Simulation summary

Q: What does r2SCAN+rVV10 give for F adsorbed on clean Au(100), coverage 23.8 nm⁻² (1.34 nm² cell) (remark: a rebuilt layer, which a real surface needn't reach; from a provisional projection)?
A: The back-bond strength as mean ICOHP before modification, Au–Au bonds that stay intact at surface Au bonding to 1 added F is -0.67 eV and the mean ICOHP of the intact Au–Au back bonds after modification, for surface Au bonded to 1 added F is -0.70 eV.